Simulation summary

formula & space group & functional & result \\
\hline
Ag₃PdF₈ & No. 166 & DFT (r2SCAN) & average net Bader charge per Ag atom 1.05 e; average net Bader charge per Pd atom 1.81 e; average net Bader charge per F atom -0.62 e \\
Y₂Pt & No. 12 & DFT (r2SCAN) & average net Bader charge per Y atom 1.19 e; average net Bader charge per Pt atom -2.38 e \\
Mn₁₅O₂₀Br₆ & No. 225 & r2SCAN+U & average net Bader charge per Mn atom 1.80 e; average net Bader charge per O atom -1.17 e; average net Bader charge per Br atom -0.62 e \\
BaCu₅In₂ & No. 71 & DFT (r2SCAN) & average net Bader charge per Ba atom 1.21 e; average net Bader charge per Cu atom -0.27 e; average net Bader charge per In atom 0.08 e \\
KPtPS₄ & No. 140 & r2SCAN+rVV10 & average net Bader charge per K atom 0.84 e; average net Bader charge per Pt atom 0.28 e; average net Bader charge per P atom 1.41 e; average net Bader charge per S atom -0.63 e \\
TiNiPd₂ & No. 123 & DFT (r2SCAN) & average net Bader charge per Ti atom 1.55 e; average net Bader charge per Ni atom -0.21 e; average net Bader charge per Pd atom -0.67 e \\
MnV(P₂O₇)₂ & No. 1 & r2SCAN+U & average net Bader charge per Mn atom 2.01 e; average net Bader charge per V atom 2.50 e; average net Bader charge per P atom 3.89 e; average net Bader charge per O atom -1.43 e \\
ZnGaAlO₄ & No. 74 & DFT (r2SCAN) & average net Bader charge per Zn atom 1.33 e; average net Bader charge per Ga atom 1.99 e; average net Bader charge per Al atom 2.58 e; average net Bader charge per O atom -1.48 e \\